aluminum chromium iridium oxide AlCrIrO6 [P4_2nm]
functional: r2SCAN+U
electron density-of-states effective mass: 5.7 m_0
conduction-band effective DOS at 300 K: 3.5e+20 cm⁻³
ΔE to next CB (same spin): 0.07 eV
mh*: 2.4 m_0
density of states effective mass of holes: 6.2 m_0
NV (300 K): 3.9e+20 cm⁻³

BaCa2MgSi2O8 [P-3]
functional: r²SCAN
electron density-of-states effective mass: 0.43 m_0
conduction-band effective DOS at 300 K: 7.2e+18 cm⁻³
CB1–CB2 separation: 0.47 eV
mh*: 6.4 m_0
density of states effective mass of holes: 10 m_0
NV (300 K): 8.4e+20 cm⁻³

IrSbTe [P213]
functional: r²SCAN
electron density-of-states effective mass: 1.0 m_0
conduction-band effective DOS at 300 K: 2.7e+19 cm⁻³
CB1–CB2 separation: 0.24 eV
mh*: 0.32 m_0
density of states effective mass of holes: 1.8 m_0
NV (300 K): 6.3e+19 cm⁻³

MgSb2Se4 [C2/m]
functional: r2SCAN+rVV10
electron density-of-states effective mass: 0.31 m_0
conduction-band effective DOS at 300 K: 4.3e+18 cm⁻³
CB1–CB2 separation: 0.96 eV
mh*: 0.69 m_0
density of states effective mass of holes: 1.1 m_0
NV (300 K): 2.9e+19 cm⁻³

RbCoF3 (rubidium cobalt trifluoride) [Cmcm]
functional: r2SCAN+U
electron density-of-states effective mass: 31 m_0
conduction-band effective DOS at 300 K: 4.3e+21 cm⁻³
ΔE to next CB (same spin): 0.00 eV
exchange splitting between the conduction band minima of the two spin channels: 0.02 eV
density of states effective mass of holes: 15 m_0
NV (300 K): 1.5e+21 cm⁻³

potassium samarium actinium telluride K3Sm2AcTe6 [C2/m]
functional: r2SCAN+rVV10
electron density-of-states effective mass: 1.2 m_0
conduction-band effective DOS at 300 K: 3.2e+19 cm⁻³
CB1–CB2 separation: 0.26 eV
mh*: 0.66 m_0
density of states effective mass of holes: 1.1 m_0
NV (300 K): 2.9e+19 cm⁻³

Fe6OF11 [P1]
functional: r2SCAN+U
electron density-of-states effective mass: 21 m_0
conduction-band effective DOS at 300 K: 2.4e+21 cm⁻³
ΔE to next CB (same spin): 0.08 eV
exchange splitting between the conduction band minima of the two spin channels: 1.68 eV
density of states effective mass of holes: 25 m_0
NV (300 K): 3.2e+21 cm⁻³

Cs3As2Cl9 [P-3m1]
functional: r2SCAN+rVV10
electron density-of-states effective mass: 1.8 m_0
conduction-band effective DOS at 300 K: 5.8e+19 cm⁻³
CB1–CB2 separation: 0.09 eV
mh*: 1.1 m_0
density of states effective mass of holes: 1.4 m_0
NV (300 K): 4.1e+19 cm⁻³

strontium aluminum antimonide Sr5Al2Sb6 [Pnma]
functional: r2SCAN+rVV10
electron density-of-states effective mass: 3.6 m_0
conduction-band effective DOS at 300 K: 1.7e+20 cm⁻³
CB1–CB2 separation: 0.00 eV
mh*: 0.50 m_0
density of states effective mass of holes: 0.51 m_0
NV (300 K): 9.2e+18 cm⁻³

yttrium copper telluride YCuTe2 [P2/m]
functional: r2SCAN+rVV10
electron density-of-states effective mass: 0.30 m_0
conduction-band effective DOS at 300 K: 4.2e+18 cm⁻³
CB1–CB2 separation: 0.58 eV
mh*: 0.43 m_0
density of states effective mass of holes: 0.79 m_0
NV (300 K): 1.8e+19 cm⁻³

Sr3Ca5Mn7TiO24 [Cm]
functional: r2SCAN+U
electron density-of-states effective mass: 1.5 m_0
conduction-band effective DOS at 300 K: 4.5e+19 cm⁻³
ΔE to next CB (same spin): 0.00 eV
exchange splitting between the conduction band minima of the two spin channels: 0.00 eV
mh*: 1.4 m_0
density of states effective mass of holes: 1.4 m_0

yttrium copper tin telluride YCuSnTe3 [P2_1/m]
functional: r2SCAN+rVV10
electron density-of-states effective mass: 0.81 m_0
conduction-band effective DOS at 300 K: 1.8e+19 cm⁻³
CB1–CB2 separation: 0.00 eV
mh*: 0.93 m_0
density of states effective mass of holes: 2.7 m_0
NV (300 K): 1.1e+20 cm⁻³